Computed values

Task: estimate the r2SCAN result for BaSnBi2 [Cmcm].
Answer: longest distance from Ba to its first shell of neighbours 4.353 Å

Task: estimate the r2SCAN result for BaRu2Ge2 [Fddd] (pressure: 6 GPa).
Answer: longest distance from Ba to its first shell of neighbours 3.629 Å and change in volume -5.298 %